intermetallic WAu5 (Cmmm, No. 65) by PET-OMAD-S (machine-learned potential) (remark: without LO-TO splitting) => highest zone-center phonon 152 cm⁻¹
Li5PSe (P4/mmm) by GGA-PBEsol => electron effective mass 0.47 electron masses